Q: What does r2SCAN+SOC give for C2H13B11KNO (space group C2/m)?
A: The magnitude of the valence-band spin splitting is 0.00 meV, the k-linear spin-splitting coefficient of the valence band is 0.00 eV Å, the conduction-band spin splitting is 0.00 meV and the spin-splitting parameter α of the conduction band is 0.00 eV Å.